Computed values

Cu$_{2}$SiTe$_{3}$ (Cc), Te self-interstitial (Te$_{\mathrm{i}}$), at the chemical potential limit most favorable to the defect by r2SCAN+rVV10 with HSE06 band edges (remark: further charges may be stable) => defect formation energy with E$_{F}$ halfway between the VBM and CBM 2.60 eV
AgCu3O2 (R-3m), Zn on Cu's site, in the growth that favours it most by r2SCAN with HSE06 band edges (remark: further charges may be stable) => defect formation energy with E$_{F}$ halfway between the VBM and CBM 1.54 eV
Ag2VO2(AsO4) (P-1), interstitial H, in the growth that favours it most by r2SCAN with HSE06 band edges => defect formation energy with E$_{F}$ halfway between the VBM and CBM 0.45 eV
CuAu-ordered CuInS2 (P-4m2), V on Cu's site, in the growth that favours it most by r2SCAN with HSE06 band edges (remark: further charges may be stable) => defect formation energy with E$_{F}$ halfway between the VBM and CBM 1.09 eV
Bi4In2S9 (P-3c1), N on S's site, site 12g at 0.03 0.35 0.91, in the growth that favours it most by r2SCAN+rVV10 with HSE06 band edges => defect formation energy with E$_{F}$ halfway between the VBM and CBM 2.55 eV
Sr$_{5}$CaAl$_{2}$O$_{8}$F$_{2}$ (Fmm2), Si dopant on an Al site (Si$_{\mathrm{Al}}$), at the chemical potential limit most favorable to the defect by r2SCAN with HSE06 band edges => defect formation energy with E$_{F}$ halfway between the VBM and CBM -0.38 eV
monoclinic Y$_{2}$O$_{3}$, C dopant on an O site (C$_{\mathrm{O}}$), 2a site, fractional coordinates 0, 0, 0, growth limit where the defect forms most readily by r2SCAN with HSE06 band edges => defect formation energy with E$_{F}$ halfway between the VBM and CBM 3.03 eV
orthorhombic PdS2 (Pbca), N on S's site, in the growth that favours it most by r2SCAN+rVV10 with HSE06 band edges => defect formation energy with E$_{F}$ halfway between the VBM and CBM 3.15 eV
ordered Hg$_{0.25}$Zn$_{0.75}$Te (Pmn2$_{1}$), Te-on-Hg antisite defect (Te$_{\mathrm{Hg}}$), at the chemical potential limit most favorable to the defect by r2SCAN+rVV10 with HSE06 band edges (remark: further charges may be stable) => defect formation energy with E$_{F}$ halfway between the VBM and CBM 1.48 eV
γ-BiB$_{3}$O$_{6}$, N dopant on an O site (N$_{\mathrm{O}}$), at (0.15, 0.63, 0.62), Wyckoff 4e, for the growth condition that minimizes the defect's E$_{f}$ by r2SCAN with HSE06 band edges => defect formation energy with E$_{F}$ halfway between the VBM and CBM 2.10 eV
Cu$_{2}$HgSiTe$_{2}$S$_{2}$ (C2), P dopant on a Si site (P$_{\mathrm{Si}}$), at the chemical potential limit most favorable to the defect by r2SCAN with HSE06 band edges (remark: further charges may be stable) => defect formation energy with E$_{F}$ halfway between the VBM and CBM 1.56 eV
Ba(PF$_{6}$)F (P$\bar{1}$), Ho dopant on a Ba site (Ho$_{\mathrm{Ba}}$), at the chemical potential limit most favorable to the defect by r2SCAN with HSE06 band edges => defect formation energy with E$_{F}$ halfway between the VBM and CBM 1.29 eV
BaAgAs (P63/mmc), K on Ba's site, in the growth that favours it most by r2SCAN+rVV10 with HSE06 band edges => defect formation energy with E$_{F}$ halfway between the VBM and CBM -0.34 eV
C14H10N6S4Zn (P21212), S vacancy, site 4c at 0.25 0.56 0.21, in equilibrium with the phases into which the crystal would decompose by r2SCAN+rVV10 with HSE06 band edges => defect formation energy with E$_{F}$ halfway between the VBM and CBM 1.17 eV
tetragonal PbTiO$_{3}$ (P4mm), Pb-on-Ti antisite defect (Pb$_{\mathrm{Ti}}$), at the chemical potential limit most favorable to the defect by r2SCAN with HSE06 band edges (remark: further charges may be stable) => defect formation energy with E$_{F}$ halfway between the VBM and CBM 1.14 eV
ordered Bi$_{2}$Se$_{1.5}$S$_{1.5}$ (Pmc2$_{1}$), S-on-Bi antisite defect (S$_{\mathrm{Bi}}$), 2b lattice site, (x, y, z) = (0.5, 0.21, 0.65), growth limit where this defect forms most easily by r2SCAN+rVV10 with HSE06 band edges (remark: further charges may be stable) => defect formation energy with E$_{F}$ halfway between the VBM and CBM 1.14 eV